{"formula": "monoclinic BaNi3Si2", "sg": "No. 12", "xc": "DFT (r2SCAN)", "ρ × λ (worst axis) [×10⁻¹⁶ Ω m²]": 36.9}